{"compound": "BaAs4O6Te", "space_group": "#191", "method": "HSE06 hybrid DFT", "calculated band-gap energy [eV]": 1.33}
{"compound": "PrIrGe2", "space_group": "#71", "system": "(001) surface", "method": "r2SCAN meta-GGA", "C adsorption energy (r2SCAN) [eV]": 2.41}